First-principles data

GaInSeTe2 monolayer of the α-In2Se3 structure type, stacked Te-Ga-Se-In-Te upward from the bottom, reversed form, fourfold metal above, in the cell of the polar form with fourfold metal below by r2SCAN+rVV10 (remark: not checked against measurements; the reversed form is unstable) → Ga-Te distance for Ga with 6 neighbors 2.75 Å, Ga-Se distance for Ga with 6 neighbors 2.85 Å, In-Se distance for In with 4 neighbors 2.52 Å, In-Te distance for In with 4 neighbors 2.80 Å